Compound	Symmetry	Method	Calculated band gap E_g [eV]
trigonal Ti₂N₂Se	P3̄m1, #164	DFT-r2SCAN	0.00